With r2SCAN+rVV10, we obtain for the reaction [C4H10O3P]* + Ru(tmm)(CO)3 → [C4H10O3P]Ru(tmm)(CO)2* + CO (Ru(tmm)(CO)3 = tricarbonyl(trimethylenemethane)ruthenium) at a full inhibitor layer of butylphosphonic acid (bound by BuPO3H2 + H* → PC4H10O3* + H2; 5.1 per nm²) on Si(100)-(2×1):H with one H per dimer atom (1.18 nm² of surface per supercell) (remark: not checked against measurements; from a constrained structure, not a true saddle) a transition-state energy (relative to the separated reactants) of 5.54 eV and an activation barrier (from the adsorbed state) of 6.00 eV.

With HSE06 on r2SCAN+rVV10 geometries, we obtain for a freestanding ZrO2 membrane with (011) faces and 7 cation layers, derived from the polar oIII polymorph (Pca2_1) (polar axis: c, adsorbates: none) (remark: not checked against measurements) an energy of the crystal that it was cut from relative to the bulk monoclinic (P21/c) phase of 62.7 meV per cation.

With PBE0-D3(BJ), we obtain for the gas-phase reaction MoCl5(CO) → MoCl5 + CO a Mo-C distance to the leaving ligand in the reactant of 2.254 Å, a total Wiberg-Mayer bond order to the leaving ligand of 0.41, a relaxed force constant of the bond that breaks of 89 N/m, a Bader charge on the leaving ligand in the reactant of 0.04 e and an electronic dissociation energy to unrelaxed fragments of 65 kJ/mol.

Calculations on the gas-phase formation of Nb(NH2NH)Br4 and HBr from NbBr5 and N2H4 by protonolysis with r2SCAN-D4//ωB97X-D3(BJ) (remark: the same calculation in ωB97M-V missed its lab check on activation energies) yield a transition-state enthalpy at 298 K (relative to the separated reactants, singlet path, step 1 of 2) of -41.5 kJ/mol.

With r²SCAN, we obtain for interstitial Au in α-quartz SiO2 (space group P3221) (charge +1, atom: Au with 2 O at 2.07 Å, part of the defect) a Bader charge of Au (ground state) of 0.51 e.

With LAK on r2SCAN geometries, we obtain for an O atom (bonded to 4 In at 2.14 to 2.20 Å) in amorphous In-Ga-Zn oxide (In:Ga:Zn = 5:1:3) (defect-free, quenched sample 3) (remark: such values missed their lab check; a learned potential made the glass) a quadrupole coupling C_Q of ¹⁷O of 0.99 MHz.

Calculations on Si(NHSiH3)2F-NHSiH3 (solvent: water) (pre-attack state, target bond denoted by the dash) with B3LYP-D4/C-PCM yield a Si-N distance (bond to the leaving group) of 1.703 Å.

With r2SCAN with semicore states, we obtain for a Zn atom (bonded to 4 O at 1.86 to 2.05 Å) in amorphous In-Ga-Zn-O (In:Ga:Zn = 3:1:2) (quenched, defect-free, sample ID 5) (remark: such values missed their lab check; a learned potential made the glass) a quadrupole coupling C_Q of ⁶⁷Zn of -26.4 MHz.

With HSE06-D3(BJ) on r2SCAN+rVV10 geometries, we obtain for a bilayer of α-In2Se3 (fourfold side down) on α-In2Se3 (fourfold side up) in AcBbA AbBcA stacking (P⊥ = 4 GPa, sites bottom → top, anions uppercase) (remark: not checked against measurements; a layer's own planes slip at some shifts, so it may keep its form only by symmetry; sensitive to the layer spacing, which this method didn't relax) an energy (enthalpy) relative to AcBbA BcCaB stacking of 412.87 meV per unit cell.

Calculations on the reaction GaCl2* + F* → Ga vacancy + GaFCl2(g) at a top Ga atom (originally bonded to 6 F) on sixfold-coordinated site on GaF3(01-12) (periodic surface cell, 2.01 nm² in area) with r2SCAN+rVV10 (remark: not checked against measurements; a state may be metastable) yield a desorption energy of the etch product of 3.91 eV.

With ωB97M-V/SMD//B3LYP-D4, we obtain for the intermediate in the aqueous cleavage of the Si-N bond of Si(OH)3-N(SiH3)2 (a cluster model of silicon nitride) by water (helped by NH3) (3 further explicit waters, etchant at 1 mol/L, associative path; at this point: adduct) a Si-N Wiberg bond order (bond to the leaving group) of 0.67, an intrinsic atomic orbital charge on the central Si of 1.81 e and an intrinsic atomic orbital charge on the leaving N of -1.33 e.

Calculations on one Cu atom on free-standing monolayer 1T-PtSe2 with one Pt vacancy with HSE06+rVV10 on r2SCAN+rVV10 geometries (remark: not checked against measurements; may not be converged; a trap on the path costs more to leave; from below, a trap on the path costs more to leave; leaving the opening costs more) yield a barrier to pass through the sheet from where it lands (from below) of 1.13 eV.

Calculations on the gas-phase reaction HN(CH3)2 + Si(O)(OSiH3)3 → CH3NHCH2 + Si(OH)(OSiH3)3 (second reactant: a molecular model of a non-bridging oxygen, which is an Si-O radical; surface modeled: silica) with ωB97M-V//ωB97X-D3(BJ) (remark: not checked against measurements) yield a reaction enthalpy at 298 K of -125.1 kJ/mol, a Gibbs energy of reaction at 100 °C and 1 bar of -126.3 kJ/mol, a Gibbs energy of reaction at 200 °C and 1 bar of -127.3 kJ/mol, a Gibbs energy of reaction at 300 °C and 1 bar of -128.6 kJ/mol and a Gibbs energy of reaction at 400 °C and 1 bar of -130.1 kJ/mol.

Calculations on the acid dissociation [Ta(O2)(OH)3(H2O)2] ⇌ [Ta(O2)(OH)4(H2O)]⁻ + H⁺ in water (ligand, in any protonation state: peroxide) with LC-ωPBE-D3(BJ)/SMD//B3LYP-D4 with no outer waters and a literature proton hydration energy (remark: the same calculation in ωB97M-V/SMD missed its lab check; the method's mean absolute error on like measurements is 4.1 log units) yield a pKa at 25 °C of 7.6.

With optB88-vdW//rev-vdW-DF2, we obtain for SiCl4* → SiCl3* + Cl* on Mo(321) (remark: not checked against measurements) a reaction energy (each species adsorbed separately) of -2.28 eV.

With r²SCAN, we obtain for an O atom (bonded to 2 Ga and 1 Zn; 2.85 Å from the defect) at an O vacancy holding one H (charge +1; as H on metal; the missing O was bonded to 3 Ga; nearest metals Ga at 1.7 Å, Ga at 1.8 Å, Ga at 2.2 Å, Ga at 3.5 Å and Ga at 3.5 Å) in amorphous Ga-Zn oxide (Ga:Zn = 5:1) (remark: not checked against measurements; a learned potential made the glass; without the cell's charged background, about 0.2 eV higher per unit of positive charge; with the core hole its sign may differ) an initial-state O 1s binding-energy shift (relative to its element's mean in the defect-free film) of 0.55 eV and an initial-state O 1s binding-energy shift (relative to the same atom without the defect) of 0.20 eV.

Calculations on NH2(ads) on Rh(111) with an initial EtCp coverage of 1.9 per nm² (slab area 1.57 × 10⁻¹⁴ cm² per cell) with rev-vdW-DF2 yield a net Bader charge on the adsorbate of -0.27 e, a work function change on adsorption of -0.13 eV and a highest harmonic wavenumber of the adsorbate of 3431 cm-1.

With ωB97X-D3(BJ), we obtain for the transition state of the gas-phase reaction Al(CH3CH(CH3)O)(CH3)2 + cyclo[OSiH2OSiH2] → Al(OSiH2OSiH2CH3)(CH3CH(CH3)O)(CH3) (singlet path; second reactant: a molecular model of a siloxane ring of two Si; surface modeled: silica) a magnitude of the imaginary frequency of 180 cm-1, a Al-Si distance (additional bond between the two reactants) of 2.84 Å, a Al-Si Mayer bond order (additional bond between the two reactants) of 0.12 and a total Hirshfeld charge on the first reactant's atoms of 0.12 e.

Calculations on amorphous InGaZnO4 with an O vacancy, quenched at a rate of 270 K/ps (model 1 (168 atoms/cell), Fermi level at EC, reservoir ½O2) with DD-PBE0 (remark: a learned potential made the glass; not checked against measurements; corrected for the glass's own relaxation) yield a formation energy at the most stable site (charge +2) of 3.09 eV.

With ωB97M-V//ωB97X-D3(BJ), we obtain for gaseous WCl(OH) (name: chloro(hydroxo)tungsten) (remark: a ground state's spin is unsure) a W 6s share of the orbital emptied by vertical ionization of 59 %, a W 5d share of the orbital emptied by vertical ionization of 39 % and a root-mean-square radius of the orbital emptied by vertical ionization of 1.7 Å.

Calculations on the reaction Si-O + H2O → Si-OH + H-O of one molecule with one Si-O bond in CaMgSi2O6 with an amorphous structure (one representative site: d(Si–O) = 1.68 Å, attacked Si neighbors 4 O, leaving O neighbors 2 Si + 1 Ca, ∠Si–O–X = 89°, 124° from this bond) with PBE0-D3(BJ) on r2SCAN+rVV10 geometries (remark: the same calculation in r2SCAN+rVV10 missed its lab check on reaction energies; a learned potential made the glass; other bonds change too; the search is unsure in glasses with a metal; includes a lasting rearrangement of the glass) yield a reaction energy (from the free gas and the empty glass, negative if favourable) of 0.50 eV.

Calculations on gaseous SnMe3(iPr) (name: isopropyltrimethyltin) with ωB97X-D3(BJ) yield a shortest Sn-C distance (center to ligand) of 2.137 Å, a longest Sn-C distance (center to ligand) of 2.147 Å, a smallest C-Sn-C angle of 108 degrees and a largest C-Sn-C angle of 110 degrees.

With HISS, we obtain for regular O atom near the a-HfO2/a-InGa3Zn2O8 interface (6.3 Å into the amorphous InGa3Zn2O8 from interface 2, total charge +1, reaction: O-H → H on another O, sought towards the channel's middle) (remark: one path at one site in one model; the start is hardly a minimum; the reactants have a lower arrangement; not checked against measurements) a forward barrier of 0.03 eV.

With r2SCAN-D4/SMD//B3LYP-D4, we obtain for the aqueous cleavage of the Sn-O bond of Sn(OH)3-OGa(OH)2(H2O) (a cluster model of an oxide of In, Ga, Zn or Sn, such as IGZO or ITO) by oxalic acid (3 extra explicit H2O, [etchant] = 1 M, incoming ligand coordinates to the metal first) (remark: this method missed its lab check; includes the metal's uptake of water; the metal may hold too few waters; forms with a further bridge, which can be much lower, were left out) a Gibbs energy of the reactant complex relative to the separated reactants (25 °C) of -50.3 kJ/mol, a Gibbs energy of the first transition state relative to the separated reactants (Sn-O forms, 25 °C) of -46.5 kJ/mol, a Gibbs energy of the first intermediate relative to the separated reactants (with the bond whole and a new group other than water on the metal, 25 °C) of -97.3 kJ/mol, a Gibbs energy of the second transition state relative to the separated reactants (Sn-O forms, 25 °C) of -44.9 kJ/mol, a Gibbs energy of the second intermediate relative to the separated reactants (with the bond whole and a new group other than water on the metal, 25 °C) of -123.9 kJ/mol and a Gibbs energy of the third transition state relative to the separated reactants (Sn-O breaks, 25 °C) of -76.5 kJ/mol.